[r²SCAN] HgZn4STe4 (R3m) (remark: doubtful: the gap is so narrow that the bands may be inverted): hole mass (harmonic mean over directions) = 0.169 m_e